Crystal, Space group, Method, Lowest ω_opt(Γ) (< 0 if imaginary) [cm⁻¹]
Sc2SnAs, #166, LDA, 109.6